Ba3Sr2InAl5 [P-6m2]
functional: DFT-r2SCAN
average partial charge on barium by Bader partitioning: 1.03 e
average partial charge on strontium by Bader partitioning: 1.24 e
average partial charge on indium by Bader partitioning: -1.88 e
average partial charge on aluminum by Bader partitioning: -0.74 e

orthorhombic Bi$_{2}$Sn$_{2}$La [#63]
functional: r2SCAN+rVV10
average partial charge on lanthanum by Bader partitioning: 1.41 e
average partial charge on tin by Bader partitioning: -0.11 e
average partial charge on bismuth by Bader partitioning: -0.59 e

monoclinic AgBSe$_{2}$ [#4]
functional: DFT-r2SCAN
average partial charge on silver by Bader partitioning: 0.36 e
average partial charge on boron by Bader partitioning: 0.87 e
average partial charge on selenium by Bader partitioning: -0.61 e

tetragonal Bi$_{2}$PdFeHf$_{2}$ [#122]
functional: DFT-r2SCAN
average partial charge on hafnium by Bader partitioning: 1.51 e
average partial charge on iron by Bader partitioning: -0.88 e
average partial charge on palladium by Bader partitioning: -1.25 e
average partial charge on bismuth by Bader partitioning: -0.45 e

tetragonal Ru$_{2}$YGe$_{2}$ [#139]
functional: DFT-r2SCAN
average partial charge on yttrium by Bader partitioning: 1.80 e
average partial charge on ruthenium by Bader partitioning: -0.69 e
average partial charge on germanium by Bader partitioning: -0.21 e

La7GeBi2N2 [I4/mmm]
functional: r2SCAN+rVV10
average partial charge on lanthanum by Bader partitioning: 1.29 e
average partial charge on germanium by Bader partitioning: -1.94 e
average partial charge on bismuth by Bader partitioning: -1.74 e
average partial charge on nitrogen by Bader partitioning: -1.81 e

orthorhombic Ga$_{3}$Co [#63]
functional: DFT-r2SCAN
average partial charge on cobalt by Bader partitioning: -0.47 e
average partial charge on gallium by Bader partitioning: 0.16 e

V4Pd5 [I4/mmm]
functional: DFT-r2SCAN
average partial charge on vanadium by Bader partitioning: 0.77 e
average partial charge on palladium by Bader partitioning: -0.62 e

YMoO3 [Pnma]
functional: r2SCAN+U
average partial charge on yttrium by Bader partitioning: 2.22 e
average partial charge on molybdenum by Bader partitioning: 1.92 e
average partial charge on oxygen by Bader partitioning: -1.38 e

orthorhombic Ga$_{4}$In$_{9}$Mg$_{11}$ [#65]
functional: DFT-r2SCAN
average partial charge on magnesium by Bader partitioning: 1.47 e
average partial charge on indium by Bader partitioning: -1.10 e
average partial charge on gallium by Bader partitioning: -1.55 e

rhombohedral Rh$_{4}$Mg$_{3}$Lu [#166]
functional: DFT-r2SCAN
average partial charge on lutetium by Bader partitioning: 1.49 e
average partial charge on magnesium by Bader partitioning: 1.58 e
average partial charge on rhodium by Bader partitioning: -1.56 e

hexagonal AlCu [#187]
functional: DFT-r2SCAN
average partial charge on copper by Bader partitioning: -0.96 e
average partial charge on aluminum by Bader partitioning: 0.96 e